We ran HSE06 on gold replacing titanium (Au_Ti) in antiferrodistortive SrTiO3 (charge 0, spin 1/2, about C1 symmetry, nucleus: Ti with 6 O at 1.83 to 2.02 Å, 3.95 Å from the atom with the most spin) (remark: this charge is never the stable one; some of the distortion may be the host's own) and found that its net spin on the atom (in its Voronoi cell) is 0.029 electrons, its net s spin on the atom (in its PAW sphere) is 0.004 electrons, its net p spin on the atom (in its PAW sphere) is 0.007 electrons and its net d spin on the atom (in its PAW sphere) is 0.029 electrons.